Computed values

16-formula-unit rock-salt MgO supercell with 1 Zr_Mg and 1 V_Mg, lowest-energy configuration found, zero stress, SG I4/mmm, pseudocubic a ≤ b ≤ c, single-domain, 0 K, strain held fixed by PBEsol (remark: the same calculation in r2SCAN+rVV10 missed its lab check; r2SCAN+rVV10 misses the rise in permittivity seen in real (Be,Mg)O films) → ⟨ε_s⟩ 12.0, ε_a(0) 11.9, b-axis static dielectric constant 11.9, static relative permittivity along the c axis 12.2
Pca2_1 Hf0.5Zr0.5O2:(Gd,Ge) with 6.25% Gd and 3.12% Ge on the cation sublattice and 1.56% charge-compensating V_O on the O sublattice, stress-free, Zr15Hf14Gd2GeO63 SQS supercell, one configuration by LDA → orientationally averaged static dielectric constant, clamped cell 25.1, long-axis (a) static dielectric constant, strain-clamped 21.2, ε_22^S (static) 26.3, ε_c at fixed strain (static, polar axis) 27.7
magnesium-doped tetragonal Hf0.25Zr0.75O2 (space group P42/nmc) with Mg on 6.25% of its cation sites and compensating vacancies on 3.12% of its O sites, stress-free, Zr23Hf7Mg2O62 SQS supercell, one configuration by r²SCAN+rVV10 (remark: this method missed its lab check) → orientationally averaged static dielectric constant, clamped cell 39.1, smallest principal value of ε_r^S (static) 20.5, intermediate principal low-frequency dielectric constant at constant strain, ionic plus electronic 38.9, maximum principal value of the clamped static dielectric tensor (constant strain) 58.0
tetragonal (P42/nmc) HfO2 with Y on 3.12% of the cation sites and H on 1.56% of the anion sites, stress-free, one quasi-random Hf31YO63H cell by r²SCAN+rVV10 (remark: this method missed its lab check; functionals disagree widely) → orientationally averaged static dielectric constant, clamped cell 89.8, smallest principal value of ε_r^S (static) 17.3, intermediate principal low-frequency dielectric constant at constant strain, ionic plus electronic 123.6, maximum principal value of the clamped static dielectric tensor (constant strain) 128.5
monoclinic (P21/c) ZrO2 with Mg on 6.25% of the cation sites and W on 6.25% of the cation sites, stress-free, one quasi-random Zr28Mg2W2O64 cell by r²SCAN+rVV10 → orientationally averaged static dielectric constant, clamped cell 20.7, smallest principal value of ε_r^S (static) 16.7, intermediate principal low-frequency dielectric constant at constant strain, ionic plus electronic 22.0, maximum principal value of the clamped static dielectric tensor (constant strain) 23.5
LaLuO3 in its perovskite form, (111)-oriented film under +2% biaxial strain, space group P21/c, pseudocubic axes with a ≤ b ≤ c, single domain, 0 K, constant strain by LDA (remark: not checked against measurements) → ⟨ε_s⟩ 30.1, static out-of-plane permittivity 31.3, ε_a(0) 27.5, b-axis static dielectric constant 27.5, static relative permittivity along the c axis 35.1
perovskite BaZrO3 with 1 V_Zr + 2 V_O per 8 f.u., lowest-energy configuration found, zero stress, space group Pm, pseudocubic axes a ≤ b ≤ c, single-domain response at 0 K and constant strain by r²SCAN+rVV10 with PBEsol's Born charges and ε∞ (remark: this method missed its lab check; the cell is polar, so this may be a frozen ferroelectric's response) → ⟨ε_s⟩ 40.3, ε_a(0) 44.9, b-axis static dielectric constant 43.0, static relative permittivity along the c axis 32.9
8-formula-unit perovskite BaTiO3 cell containing 1 Bi and 1 Na in place of Ba atoms, T = 0 K, single domain, strain fixed at the zero-stress geometry, most favorable configuration found, SG Cm, pseudocubic a ≤ b ≤ c by r²SCAN+rVV10 with PBEsol's Born charges and ε∞ (remark: this method missed its lab check; a very soft mode makes the permittivity uncertain along one axis; functionals give different space groups; the cell is polar, so this may be a frozen ferroelectric's response; its force constants are noisier than usual) → ⟨ε_s⟩ 347, ε_a(0) 510, b-axis static dielectric constant 510, static relative permittivity along the c axis 20.3
lanthanum-doped tetragonal HfO2 (space group P42/nmc) with La on 12.5% of its cation sites and compensating vacancies on 3.12% of its O sites, in-plane cell vectors of the polar phase's (001) plane scaled by +2% biaxial strain, own orientation of lowest energy, one special quasi-random Hf28La4O62 cell by r²SCAN+rVV10 (remark: this method missed its lab check; the tetragonal cell is distorted, and is tetragonal only on average) → orientationally averaged static dielectric constant, clamped cell 30.2, static permittivity normal to the film at fixed strain, with its fourfold axis in the film's plane 36.3, smallest principal value of ε_r^S (static) 22.1, intermediate principal low-frequency dielectric constant at constant strain, ionic plus electronic 28.6, maximum principal value of the clamped static dielectric tensor (constant strain) 39.8
calcium and molybdenum co-doped tetragonal-phase ZrO2 (P42/nmc), at 6.25% and 6.25% of cation sites, respectively, stress-free, Zr28Ca2Mo2O64 SQS supercell, one configuration by LDA (remark: the same calculation in r2SCAN+rVV10 missed its lab check) → orientationally averaged static dielectric constant, clamped cell 38.8, smallest principal value of ε_r^S (static) 29.7, intermediate principal low-frequency dielectric constant at constant strain, ionic plus electronic 34.7, maximum principal value of the clamped static dielectric tensor (constant strain) 51.9
8-formula-unit BaTiO3 perovskite supercell with 1 Ta substituted for Ti and 1 N for O, T = 0 K, single domain, strain fixed at the zero-stress geometry, most favorable configuration found, SG Cm, pseudocubic a ≤ b ≤ c by LDA (remark: the same calculation in r2SCAN+rVV10 missed its lab check; the cell is polar, so this may be a frozen ferroelectric's response) → ⟨ε_s⟩ 76.9, ε_a(0) 84.8, b-axis static dielectric constant 84.8, static relative permittivity along the c axis 60.9
P21/c Hf0.5Zr0.5O2 with 18.8% of the cations replaced by Tb, charge-balanced by O vacancies at 4.69% site concentration, stress-free, Hf13Zr13Tb6O61 SQS supercell, one configuration by r2SCAN → orientationally averaged static dielectric constant, clamped cell 18.3, smallest principal value of ε_r^S (static) 16.1, intermediate principal low-frequency dielectric constant at constant strain, ionic plus electronic 18.9, maximum principal value of the clamped static dielectric tensor (constant strain) 19.9
polar orthorhombic (Pca21) ZrO2 with Ho on 12.5% of the cation sites and compensating vacancies on 3.12% of the O sites, stress-free, one quasi-random Zr28Ho4O62 cell by r²SCAN+rVV10 (remark: a more distorted form of the stress-free polar phase is lower) → orientationally averaged static dielectric constant, clamped cell 25.5, long-axis (a) static dielectric constant, strain-clamped 20.6, ε_22^S (static) 25.2, ε_c at fixed strain (static, polar axis) 30.8
perovskite BaZrO3 with 2 Bi substituting for Ba and 1 Ba vacancy per 8 formula units, lowest-energy configuration found, zero stress, SG P4mm, pseudocubic a ≤ b ≤ c, single-domain, 0 K, strain held fixed by r²SCAN+rVV10 with PBEsol's Born charges and ε∞ (remark: this method missed its lab check) → ⟨ε_s⟩ 27.8, ε_a(0) 28.4, b-axis static dielectric constant 28.4, static relative permittivity along the c axis 26.5
polar orthorhombic (Pca21) HfO2 with Sc on 6.25% of the cation sites and Mo on 3.12% of the cation sites, stress-free, Hf29Sc2MoO64 SQS supercell, one configuration by r²SCAN+rVV10 → orientationally averaged static dielectric constant, clamped cell 22.1, long-axis (a) static dielectric constant, strain-clamped 19.4, ε_22^S (static) 24.0, ε_c at fixed strain (static, polar axis) 23.1
HfO2 (polar orthorhombic Pca2₁) doped with Sc on 12.5% of the cation sublattice and charge-balanced by vacancies on 3.12% of O sites, (001) layer biaxially strained by 0%, one Hf28Sc4O62 quasirandom cell, no configurational averaging by r2SCAN (remark: not checked against measurements) → orientationally averaged static dielectric constant, clamped cell 22.0, static dielectric constant perpendicular to the film plane at constant strain 24.5, ⟨ε_∞⟩ 4.64, long-axis (a) static dielectric constant, strain-clamped 19.5, ε_22^S (static) 22.1, ε_c at fixed strain (static, polar axis) 24.5